DFT results

NaTm(SO<sub>4</sub>)<sub>2</sub> in P2<sub>1</sub>/m, No. 11 by DFT (r2SCAN) -> mean phonon frequency (Na) 167 cm-1, mean phonon frequency (Tm) 131 cm-1, mean phonon frequency (S) 697 cm-1, mean phonon frequency (O) 517 cm-1
RbLiS in P4/nmm, No. 129, temperature: 300 K by DFT (r2SCAN) -> lattice thermal conductivity (a) 2.9 W/(m K), lattice thermal conductivity (b) 2.9 W/(m K), lattice thermal conductivity (c) 1.6 W/(m K)